Computed values

compound; symmetry; method; volume per atom [Å^3/atom]
Cs4Fe2S5; P-1; r²SCAN+rVV10; 31.3
RhSeCl; P3m1; r²SCAN+rVV10; 20.6